First-principles data

Bi2Mn2Sr (#164) by DFT-HSE06 (remark: not the ground state) -> lowest zone-center optical phonon frequency (negative if imaginary) 48.40 1/cm